[r²SCAN] monoclinic Mg₂AuZn in #11: net magnetic moment μ = 0.0 μ_B/atom
[r²SCAN] triclinic NiGa₈Sn₇F₄₀ in #1 (remark: the magnetic order is undecided): net magnetic moment μ = 0.0 μ_B/atom
[r2SCANh] LiCu15Mo8O32 in C2: net magnetic moment μ = 0.0 μ_B/atom
[rev-vdW-DF2] RuW7S16 in Amm2: net magnetic moment μ = 0.0 μ_B/atom
[HSE06+D3] CaBi2S4 in R-3m: net magnetic moment μ = 0.0 μ_B/atom
[r²SCAN] orthorhombic Ba₂MoN₃ in #64: net magnetic moment μ = 0.0 μ_B/atom
[r²SCAN] triclinic Sc₂₄Al₄₀O₉₅S in #1: net magnetic moment μ = 0.0 μ_B/atom
[r2SCANh] SrMg4Hg3Si8P16 in I-4: net magnetic moment μ = 0.0 μ_B/atom
[r2SCANh] arsenopyrite-type IrN₂: net magnetic moment μ = 0.0 μ_B/atom
[r²SCAN] monoclinic Ir₃Ge₄ in #12: net magnetic moment μ = 0.0 μ_B/atom
[r²SCAN] orthorhombic ReMn₂B in #63: net magnetic moment μ = 0.0 μ_B/atom
[HSEsol] tetragonal AgCu₇In₈Te₁₆ in #82: net magnetic moment μ = 0.0 μ_B/atom
[r²SCAN] PbYO in P4/nmm: net magnetic moment μ = 0.0 μ_B/atom
[r2SCAN+U] FePO4 in Pbca: net magnetic moment μ = 0.0 μ_B/atom
[r²SCAN] tetragonal Cs₄Ca₃F₁₀ in #139: net magnetic moment μ = 0.0 μ_B/atom
[r2SCAN+U] Na2Ni3O5 in C2/m (remark: the magnetic order is undecided): net magnetic moment μ = 0.0 μ_B/atom
[r2SCAN+rVV10] tetragonal La₄PbSb₂ in #122 (remark: the magnetic order is undecided): net magnetic moment μ = 0.2 μ_B/atom
[r²SCAN] hexagonal Li₃₂TiTa₃₁O₆₄ in #187: net magnetic moment μ = 0.0 μ_B/atom
[r2SCAN+U] tetragonal Ba₂CoF₆ in #139: net magnetic moment μ = 0.0 μ_B/atom
[HSEsol] monoclinic Cu₂GeS₃ in #9: net magnetic moment μ = 0.0 μ_B/atom
[GGA-PBEsol] orthorhombic SrPdGa₃ in #63: net magnetic moment μ = 0.0 μ_B/atom
[r2SCAN+rVV10] In5As3Se3 in Cm: net magnetic moment μ = 0.0 μ_B/atom
[r²SCAN] MnNi6As in P4/mmm: net magnetic moment μ = 0.9 μ_B/atom
[r²SCAN] hexagonal Hf₂TlN in #194: net magnetic moment μ = 0.0 μ_B/atom